{"compound": "Cr₂Hf₂C₃(001) slab", "space_group": "C2/m", "system": "outermost layer Cr, subsurface C", "method": "r2SCAN", "outward shift δz of outer Cr atoms with respect to mid-slab [Å]": -0.03}
{"compound": "Bi₂Ba₂O₂S₃(001) slab", "space_group": "C2/m", "system": "outermost layer a half-occupied layer of S, subsurface Bi", "method": "r²SCAN+rVV10", "outward shift δz of outer S atoms with respect to mid-slab [Å]": 0.00}
{"compound": "CsYMo2O8", "space_group": "P2/c", "system": "(100) surface, ending in half a plane of Cs over O", "method": "r2SCAN", "outward shift δz of outer Cs atoms with respect to mid-slab [Å]": -0.42}
{"compound": "magnesium thioaluminate (MgAl₂S₄)", "space_group": "Pnma", "system": "(110)-oriented surface, outermost layer AlS₄, subsurface Mg", "method": "r2SCAN", "outward shift δz of outer Al atoms with respect to mid-slab [Å]": -1.00}
{"compound": "Nb₂ZrC₃(001) slab", "space_group": "Immm", "system": "outermost layer a half-occupied layer of ZrC, subsurface NbC", "method": "r2SCAN", "outward shift δz of outer C atoms with respect to mid-slab [Å]": -0.21, "outward shift δz of outer Zr atoms with respect to mid-slab [Å]": -0.17}
{"compound": "D011 nickel trialuminide(010) slab", "system": "outermost layer Al, subsurface NiAl", "method": "r2SCAN", "outward shift δz of outer Al atoms with respect to mid-slab [Å]": -0.19}
{"compound": "NaCl-type lanthanum monoselenide(100) slab", "system": "outermost layer LaSe, subsurface LaSe", "method": "r²SCAN+rVV10", "outward shift δz of outer La atoms with respect to mid-slab [Å]": -0.18, "outward shift δz of outer Se atoms with respect to mid-slab [Å]": 0.18}
{"compound": "IrMn₃(10-11) slab", "space_group": "P6₃/mmc", "system": "outermost layer 2 Mn, subsurface MnIr", "method": "r2SCAN", "outward shift δz of outer Mn atoms with respect to mid-slab [Å]": -0.04}